AM05 run on AlB2-type NbB2 in P6/mmm, neutral B self-interstitial, Nb-rich case, periodic cell with 24 atoms (remark: doubtful: it includes the strain energy of another functional's geometry) finished: formation energy = 6.87 eV
PBE+D3(BJ) run on trigonal WSeS in P3m1, Ta on the W site (next to 6 S), 1 of 12 replaced finished: substitution energy = -0.96 eV